We ran HSEsol on NbIrCo2 [P4/mmm] (biaxial ε∥ = -0.8%, (110) plane) (remark: without LO-TO splitting) and found that its top optical phonon is 277 cm⁻¹.

We ran r²SCAN on Ga4NP2As [Cm] (remark: without LO-TO splitting) and found that its top optical phonon is 568 cm⁻¹.

We ran r²SCAN on nickel disilicide (NiSi2) [Fm-3m] (biaxial ε∥ = +1.2%, (111) plane) (remark: without LO-TO splitting) and found that its top optical phonon is 334 cm⁻¹.

We ran PBEsol+D3(BJ)-ATM on Al3BN3P [P3m1] (remark: without LO-TO splitting) and found that its top optical phonon is 924 cm⁻¹.

When Bi2Sc2AlN5 [R3m] is calculated with GGA-PBEsol (remark: without LO-TO splitting), the top optical phonon is 599 cm⁻¹.

When Fe5Ni [P4/mmm] is calculated with GGA-PBEsol (remark: not the ground state; without LO-TO splitting), the top optical phonon is 336 cm⁻¹.

When La2CuZn [R3m] is calculated with vdW-DF (remark: without LO-TO splitting), the top optical phonon is 187 cm⁻¹.

We ran HSE on CdWN2 [P63mc] (at the lattice parameters of ZnWN2) (remark: without LO-TO splitting) and found that its top optical phonon is 1023 cm⁻¹.

We ran r²SCAN on TiNbSi4C6 [Pmm2] (remark: without LO-TO splitting) and found that its top optical phonon is 868 cm⁻¹.

When Pd2AgZn6 [P-62m] is calculated with MACE-MPA-0 (machine-learned potential) (remark: without LO-TO splitting), the top optical phonon is 184 cm⁻¹.

When Ti4IrAu [P4/mmm] is calculated with HSE (remark: without LO-TO splitting), the top optical phonon is 365 cm⁻¹.

When In2Al2P3N [Pmm2] is calculated with r²SCAN (remark: without LO-TO splitting), the top optical phonon is 490 cm⁻¹.

When AgCu2AsTe4 [I-42m] (biaxial ε∥ = +0.8%, (001) plane) is calculated with GGA-PBEsol (remark: without LO-TO splitting), the top optical phonon is 192 cm⁻¹.

When PdCuBiO [P4/nmm] is calculated with GGA-PBEsol (remark: without LO-TO splitting), the top optical phonon is 531 cm⁻¹.

We ran MACE-MPA-0 (machine-learned potential) on Ti4V4C3N [I4mm] (remark: without LO-TO splitting) and found that its top optical phonon is 634 cm⁻¹.

We ran r²SCAN on Be4SO3 [Amm2] (biaxial ε∥ = +2%, (001) plane) (remark: without LO-TO splitting) and found that its top optical phonon is 894 cm⁻¹.

When MgPb3S4 [P3m1] is calculated with HISS (remark: without LO-TO splitting), the top optical phonon is 360 cm⁻¹.

When GeZr2O6 [Cm] is calculated with r²SCAN (remark: without LO-TO splitting), the top optical phonon is 790 cm⁻¹.

When IrSF [P3m1] (at 2 GPa) is calculated with r2SCAN+D3(BJ) (remark: without LO-TO splitting), the top optical phonon is 479 cm⁻¹.

We ran MACE-MPA-0 (machine-learned potential) on K3AgCl4 [Cmmm] (remark: doubtful: it relaxed to a cell whose proportions differ from the given one's by over 8%; without LO-TO splitting) and found that its top optical phonon is 225 cm⁻¹.

When NiAu2In [P4/mmm] is calculated with HSE (remark: without LO-TO splitting), the top optical phonon is 176 cm⁻¹.

We ran r2SCAN+D3(BJ)-ATM on tin monocarbide (SnC) [P42/mnm] (remark: without LO-TO splitting) and found that its top optical phonon is 702 cm⁻¹.

When GdTi2Mn3 [P4/mmm] is calculated with GGA-PBEsol (remark: not the ground state; without LO-TO splitting), the top optical phonon is 244 cm⁻¹.

When unstrained CdSe (wurtzite, P63mc) is measured, the zone-centre TO phonon is 21 meV, or 169 cm⁻¹ (300 K, E1). When B1 cadmium(II) selenide (biaxial ε∥ = -2.4%, (110) plane) is calculated with HSE (remark: without LO-TO splitting), the top optical phonon is 122 cm⁻¹.